{"compound": "fluorine diffusion along the Σ9 (114)[1-10] symmetric tilt grain boundary in bcc W", "method": "RPBE", "remark": "the same calculation in r2SCAN missed its lab check", "segregation energy relative to the most stable site in bulk W (negative = favourable) [eV]": -3.12}
{"compound": "Si diffusion along the coincidence interface of W(001) with TiN(001)", "system": "8:9 supercell match, relative rotation 45°, with the strain (-0.2% and -0.2%) applied to TiN", "method": "DFT (PBEsol)", "remark": "the same calculation in r2SCAN missed its lab check; an idealized interface", "segregation energy relative to the most stable site in bulk W (negative = favourable) [eV]": -1.75}